Calculated properties

MgPt3 in Cmmm was studied in DFT-r2SCAN, where its plasma energy ħω_p equals 7.05 eV, its √⟨v_F²⟩ equals 6.37 ×10⁵ m/s, its product of electrical resistivity ρ and carrier mean free path λ equals 6.88 ×10⁻¹⁶ Ω m², its ωp,min equals 6.51 eV, its largest intraband plasma frequency equals 7.94 eV and its best-axis ρλ equals 5.39 ×10⁻¹⁶ Ω m².
Ga5Sc4Y in P4/mmm was studied in DFT-r2SCAN, where its plasma energy ħω_p equals 3.52 eV, its √⟨v_F²⟩ equals 4.79 ×10⁵ m/s, its product of electrical resistivity ρ and carrier mean free path λ equals 22.0 ×10⁻¹⁶ Ω m², its ωp,min equals 2.82 eV, its largest intraband plasma frequency equals 3.83 eV and its best-axis ρλ equals 18.4 ×10⁻¹⁶ Ω m².
Sc8RhIn3 in P63mc was studied in DFT-r2SCAN, where its plasma energy ħω_p equals 0.95 eV, its √⟨v_F²⟩ equals 1.98 ×10⁵ m/s, its product of electrical resistivity ρ and carrier mean free path λ equals 118 ×10⁻¹⁶ Ω m², its ωp,min equals 0.77 eV, its largest intraband plasma frequency equals 1.02 eV and its best-axis ρλ equals 104 ×10⁻¹⁶ Ω m².
Bi2CLa4 in I4/mmm was studied in r2SCAN+rVV10, where its plasma energy ħω_p equals 2.79 eV, its √⟨v_F²⟩ equals 3.49 ×10⁵ m/s, its product of electrical resistivity ρ and carrier mean free path λ equals 23.0 ×10⁻¹⁶ Ω m², its ωp,min equals 2.55 eV, its largest intraband plasma frequency equals 2.91 eV and its best-axis ρλ equals 21.3 ×10⁻¹⁶ Ω m².
Bi4CaLaY2 in P2/m was studied in r2SCAN+rVV10, where its plasma energy ħω_p equals 2.70 eV, its √⟨v_F²⟩ equals 4.88 ×10⁵ m/s, its product of electrical resistivity ρ and carrier mean free path λ equals 36.0 ×10⁻¹⁶ Ω m², its ωp,min equals 2.43 eV, its largest intraband plasma frequency equals 2.83 eV and its best-axis ρλ equals 33.1 ×10⁻¹⁶ Ω m².
Within DFT-r2SCAN, In3MgRh4 in I4/mmm is found to have a plasma energy ħω_p of 4.60 eV, a √⟨v_F²⟩ of 9.20 ×10⁵ m/s, a product of electrical resistivity ρ and carrier mean free path λ of 22.9 ×10⁻¹⁶ Ω m², an ωp,min of 4.42 eV, a largest intraband plasma frequency of 4.69 eV and a best-axis ρλ of 22.1 ×10⁻¹⁶ Ω m².
Within DFT-r2SCAN, AlAuGaZr in Pmmm is found to have a plasma energy ħω_p of 5.12 eV, a √⟨v_F²⟩ of 6.75 ×10⁵ m/s, a product of electrical resistivity ρ and carrier mean free path λ of 13.8 ×10⁻¹⁶ Ω m², an ωp,min of 4.75 eV, a largest intraband plasma frequency of 5.54 eV and a best-axis ρλ of 11.4 ×10⁻¹⁶ Ω m².
Within DFT-r2SCAN, LaNiPRhSn in P4/nmm is found to have a plasma energy ħω_p of 3.46 eV, a √⟨v_F²⟩ of 3.77 ×10⁵ m/s, a product of electrical resistivity ρ and carrier mean free path λ of 17.9 ×10⁻¹⁶ Ω m², an ωp,min of 3.43 eV, a largest intraband plasma frequency of 3.52 eV and a best-axis ρλ of 17.5 ×10⁻¹⁶ Ω m².
Within DFT-r2SCAN, ZrRhPdAl in I-4m2 is found to have a plasma energy ħω_p of 2.05 eV, a √⟨v_F²⟩ of 3.29 ×10⁵ m/s, a product of electrical resistivity ρ and carrier mean free path λ of 42.4 ×10⁻¹⁶ Ω m², an ωp,min of 1.76 eV, a largest intraband plasma frequency of 2.52 eV and a best-axis ρλ of 27.6 ×10⁻¹⁶ Ω m².
Within DFT-r2SCAN, Ag4Ga2Sr3 in C2/m is found to have a plasma energy ħω_p of 3.08 eV, a √⟨v_F²⟩ of 4.08 ×10⁵ m/s, a product of electrical resistivity ρ and carrier mean free path λ of 23.8 ×10⁻¹⁶ Ω m², an ωp,min of 2.32 eV, a largest intraband plasma frequency of 3.76 eV and a best-axis ρλ of 16.9 ×10⁻¹⁶ Ω m².
Within DFT-r2SCAN, In3Pt3Sr in P6_3/m is found to have a plasma energy ħω_p of 3.12 eV, a √⟨v_F²⟩ of 5.70 ×10⁵ m/s, a product of electrical resistivity ρ and carrier mean free path λ of 32.5 ×10⁻¹⁶ Ω m², an ωp,min of 2.04 eV, a largest intraband plasma frequency of 4.57 eV and a best-axis ρλ of 16.5 ×10⁻¹⁶ Ω m².
Mg6Zn2Sn in Immm was studied in DFT-r2SCAN, where its plasma energy ħω_p equals 5.29 eV, its √⟨v_F²⟩ equals 7.84 ×10⁵ m/s, its product of electrical resistivity ρ and carrier mean free path λ equals 14.7 ×10⁻¹⁶ Ω m², its ωp,min equals 4.62 eV, its largest intraband plasma frequency equals 5.70 eV and its best-axis ρλ equals 12.5 ×10⁻¹⁶ Ω m².
Within DFT-r2SCAN, Al5Cr in R-3c is found to have a plasma energy ħω_p of 3.30 eV, a √⟨v_F²⟩ of 4.35 ×10⁵ m/s, a product of electrical resistivity ρ and carrier mean free path λ of 22.2 ×10⁻¹⁶ Ω m², an ωp,min of 3.08 eV, a largest intraband plasma frequency of 3.71 eV and a best-axis ρλ of 17.6 ×10⁻¹⁶ Ω m².
Within DFT-r2SCAN, Au4Ca3Sn4 in Immm is found to have a plasma energy ħω_p of 3.83 eV, a √⟨v_F²⟩ of 5.95 ×10⁵ m/s, a product of electrical resistivity ρ and carrier mean free path λ of 21.2 ×10⁻¹⁶ Ω m², an ωp,min of 3.55 eV, a largest intraband plasma frequency of 4.29 eV and a best-axis ρλ of 17.5 ×10⁻¹⁶ Ω m².
Hf3PdPt12 in P4/mmm was studied in DFT-r2SCAN, where its plasma energy ħω_p equals 3.56 eV, its √⟨v_F²⟩ equals 3.47 ×10⁵ m/s, its product of electrical resistivity ρ and carrier mean free path λ equals 15.9 ×10⁻¹⁶ Ω m², its ωp,min equals 2.06 eV, its largest intraband plasma frequency equals 4.10 eV and its best-axis ρλ equals 12.3 ×10⁻¹⁶ Ω m².
Within DFT-r2SCAN, La6Ir3As in P21/m is found to have a plasma energy ħω_p of 1.62 eV, a √⟨v_F²⟩ of 2.34 ×10⁵ m/s, a product of electrical resistivity ρ and carrier mean free path λ of 47.9 ×10⁻¹⁶ Ω m², an ωp,min of 1.40 eV, a largest intraband plasma frequency of 1.80 eV and a best-axis ρλ of 39.0 ×10⁻¹⁶ Ω m².